Calculated properties

With r2SCAN+D3(BJ), we obtain for NbWSe4 (#8) a mean interlayer distance of 6.386 Å.

Calculations on In2SeS (#8) with PBE+D3(BJ) yield a mean interlayer distance of 8.201 Å.

With r2SCAN+D3(BJ), we obtain for BiSb3Se3Te3 (#8) a mean interlayer distance of 10.07 Å.

With PBE+D3(BJ), we obtain for TiSnSe4 (#10) a mean interlayer distance of 5.842 Å.

Calculations on InTaS2Se2 (Pm) with PBE+D3(BJ) yield a mean interlayer distance of 5.804 Å.

With PBE+D3(BJ), we obtain for TiPtSTe3 (#6) a mean interlayer distance of 5.933 Å.

With PBE+D3(BJ), we obtain for Mo3ReS8 (Cm) a mean interlayer distance of 5.994 Å.

With rVV10, we obtain for Sn2PtS3Se3 (Cm) a mean interlayer distance of 5.728 Å.

Calculations on NbWMoS6 (#8) with PBE+D3(BJ) yield a mean interlayer distance of 5.872 Å.

With PBE+D3(BJ), we obtain for Sb4S3Te3 (C2/m) a mean interlayer distance of 9.585 Å.

With PBE+D3(BJ), we obtain for Pb3SnO4 (#6) a mean interlayer distance of 5.805 Å.

With PBE+D3(BJ), we obtain for WSSe (Cm) a mean interlayer distance of 6.258 Å.

With PBE+D3(BJ), we obtain for ZrSn3S8 (#10) a mean interlayer distance of 5.778 Å.

With PBE+D3(BJ), we obtain for ScNbS2Se2 (C2/m) a mean interlayer distance of 6.041 Å.

With rev-vdW-DF2, we obtain for Sn2BiSb3Te8 (#6) a mean interlayer distance of 13.87 Å.

Calculations on BiSb3S3Te3 (#8) with PBE+D3(BJ) yield a mean interlayer distance of 9.527 Å.

With PBE+D3(BJ), we obtain for Mo3SSe5 (Cm) a mean interlayer distance of 6.295 Å.

With PBE+D3(BJ), we obtain for Ga3Te2Se (#8) a mean interlayer distance of 7.220 Å.

Calculations on SnPt2SSe5 (Cm) with PBE+D3(BJ) yield a mean interlayer distance of 5.209 Å.

With PBE+D3(BJ), we obtain for VSnS2Se2 (#6) a mean interlayer distance of 5.641 Å.

Calculations on HfZrS3Te (Cm) with r2SCAN+D3(BJ) yield a mean interlayer distance of 6.287 Å.

With r2SCAN+D3(BJ), we obtain for Mo2S3Te (#8) a mean interlayer distance of 6.502 Å.

Calculations on ZrTiSe4 (P2/m) with PBE+D3(BJ) yield a mean interlayer distance of 5.926 Å.

With PBE+D3(BJ), we obtain for NiPS3 (C2/m) (remark: not the ground state) a mean interlayer distance of 6.165 Å.